crystal; symmetry; functional; result; expt.
FeCl2; C2/m; HSE06; "optical dielectric constant 3.36; refractive index (RI) 1.83; birefringence 0.197; below-bandgap Fresnel reflectance 0.086; electronic polarizability volume 6.79 Å³ per formula unit"; FeCl2 (lawrencite, R-3m): refractive index 1.567 (at 589 nm)
spinel MgRh2O4; Fd-3m; r²SCAN; "optical dielectric constant 6.08; ε_ionic 3.58; refractive index (RI) 2.47; birefringence 0.000; below-bandgap Fresnel reflectance 0.179; electronic polarizability volume 11.7 Å³ per formula unit"; -
Ag3Fe(AsO4)2; C2/m; HSE06; "optical dielectric constant 4.14; refractive index (RI) 2.03; birefringence 0.034; below-bandgap Fresnel reflectance 0.116; electronic polarizability volume 21.9 Å³ per formula unit"; -
BaMn2Si2O7; C2/c; r2SCAN+U and HSE06; "optical dielectric constant 2.95; ε_ionic 7.24; refractive index (RI) 1.72; birefringence 0.029; below-bandgap Fresnel reflectance 0.070; electronic polarizability volume 15.6 Å³ per formula unit"; -
calcium sulfate (CaSO4); P6422; r²SCAN; "optical dielectric constant 2.34; ε_ionic 3.61; refractive index (RI) 1.53; birefringence 0.066; below-bandgap Fresnel reflectance 0.044; electronic polarizability volume 6.52 Å³ per formula unit"; "refractive index 1.505 (soluble anhydrite); CaSO4 (anhydrite, Cmcm): electronic permittivity 2.5 (polycrystal, at optical frequencies), size of the birefringence 0.044 (at 589 nm)"
MnPt3Se8; R-3m; HSE06; "optical dielectric constant 15.3; refractive index (RI) 3.91; birefringence 1.454; below-bandgap Fresnel reflectance 0.351; electronic polarizability volume 53.2 Å³ per formula unit"; -
BaGaAlO4; C2; r²SCAN; "optical dielectric constant 3.03; ε_ionic 8.31; refractive index (RI) 1.74; birefringence 0.032; below-bandgap Fresnel reflectance 0.073; electronic polarizability volume 10.4 Å³ per formula unit"; -
BaCuScS3; Cmcm; r²SCAN; "optical dielectric constant 6.88; ε_ionic 10.6; refractive index (RI) 2.62; birefringence 0.276; below-bandgap Fresnel reflectance 0.201; electronic polarizability volume 20.3 Å³ per formula unit"; -
ZrFeRhAl; F-43m; HSE06; "optical dielectric constant 32.6; refractive index (RI) 5.71; birefringence 0.000; below-bandgap Fresnel reflectance 0.493; electronic polarizability volume 12.9 Å³ per formula unit"; -
Rb2NaHoF6; I4/m; HSE06; "optical dielectric constant 2.01; refractive index (RI) 1.42; birefringence 0.002; below-bandgap Fresnel reflectance 0.030; electronic polarizability volume 10.3 Å³ per formula unit"; -
TaMnRuSn; F-43m; r²SCAN; "optical dielectric constant 26.6; ε_ionic 32.6; refractive index (RI) 5.16; birefringence 0.000; below-bandgap Fresnel reflectance 0.456; electronic polarizability volume 13.0 Å³ per formula unit"; -
potassium tetrathiophosphate (K3PS4); Pnma; HSE06; "optical dielectric constant 3.37; refractive index (RI) 1.84; birefringence 0.021; below-bandgap Fresnel reflectance 0.087; electronic polarizability volume 22.2 Å³ per formula unit"; -
Mn2CrO5; P2/c; HSE06; "optical dielectric constant 6.87; refractive index (RI) 2.62; birefringence 0.190; below-bandgap Fresnel reflectance 0.200; electronic polarizability volume 12.6 Å³ per formula unit"; -
SnV3O8; Cm; HSE06; "optical dielectric constant 5.29; refractive index (RI) 2.30; birefringence 0.307; below-bandgap Fresnel reflectance 0.155; electronic polarizability volume 20.5 Å³ per formula unit"; -
SrZn(SeO3)2; P21/c; HSE06; "optical dielectric constant 2.93; refractive index (RI) 1.71; birefringence 0.024; below-bandgap Fresnel reflectance 0.069; electronic polarizability volume 14.7 Å³ per formula unit"; -
NiV2O6·4H2O; C2/c; HSE06; "optical dielectric constant 3.15; refractive index (RI) 1.77; birefringence 0.110; below-bandgap Fresnel reflectance 0.078; electronic polarizability volume 20.4 Å³ per formula unit"; -